DFT results

| formula | space group | method | remark | highest zone-center phonon frequency [cm⁻¹] |
|---|---|---|---|---|
| C₂NbTa | P4/nmm | MACE-MPA-0 (machine-learned potential) | without LO-TO splitting | 606 |
| Cu₂NiZn₃ | P-3m1 | PET-OMat-S (machine-learned potential) | without LO-TO splitting | 212 |